Calculated properties

At the r2SCAN level, BaNiO₂ in No. 152 shows an electron band mass of 0.80 m_e.